Compound; System; Theory; Theoretical band gap [eV]
YPd2Ga; (100) film, about 7 Å thick, with In for the outermost Ga; HSE06 hybrid DFT; 0.00